DFT results

At the DFT-r2SCAN level, K2CdZn2O4 (space group C2/m) shows an electrons per atom (filled shells, K 3p) of 6.0, a band centre from the valence band top (filled shells, K 3p) of -13.11 eV, an electrons per atom (filled shells, Cd 4d) of 9.9, a band centre from the valence band top (filled shells, Cd 4d) of -7.29 eV, an electrons per atom (filled shells, Zn 3d) of 9.9 and a band centre from the valence band top (filled shells, Zn 3d) of -5.27 eV.